{"formula": "Nb2Co2AlSb", "sg": "I-42d", "xc": "DFT-PBE", "E_form [eV atom⁻¹]": -0.40}
{"formula": "NaAlCrF6", "sg": "P-421m", "xc": "r²SCAN+U", "E_form [eV atom⁻¹]": -3.27}
{"formula": "Bi4O5Se", "sg": "P-1", "xc": "DFT-PBEsol", "E_form [eV atom⁻¹]": -1.10}
{"formula": "Ba2Cd", "sg": "I4/mmm", "xc": "r²SCAN+rVV10", "E_form [eV atom⁻¹]": -0.25}
{"formula": "Cs2BeCrBr6", "sg": "P21/m", "xc": "r²SCAN+rVV10", "E_form [eV atom⁻¹]": -1.50}
{"formula": "Co2Pt3O8", "sg": "R-3m", "xc": "r²SCAN+U", "E_form [eV atom⁻¹]": -0.81}
{"formula": "Ni2MnTeO6", "sg": "R3", "xc": "DFT-r2SCAN", "E_form [eV atom⁻¹]": -1.35}
{"formula": "LuTaO4", "sg": "P21212", "xc": "DFT-r2SCAN", "E_form [eV atom⁻¹]": -3.43}
{"formula": "Tl2GeTeO6", "sg": "R3", "xc": "DFT-r2SCAN", "E_form [eV atom⁻¹]": -1.29}
{"formula": "Cs3La2Cl9", "sg": "P-3m1", "xc": "r²SCAN+rVV10", "E_form [eV atom⁻¹]": -2.59}
{"formula": "AgMnCrO5", "sg": "C2/c", "xc": "r²SCAN+rVV10", "E_form [eV atom⁻¹]": -1.62}
{"formula": "CsBa2Ta3O10", "sg": "Amm2", "xc": "DFT-r2SCAN", "E_form [eV atom⁻¹]": -3.08}